We ran r2SCAN+rVV10, for the best-conducting or the mean polarisation on the Sc-Ru-Al compound Sc2RuAl3 [P63/mmc, hexagonal] (remark: above a zero of ε1 at 0.34 eV that is too damped to count) and found that its Epl of the lowest plasmon mode (best-conducting or average polarization) is 16.63 eV.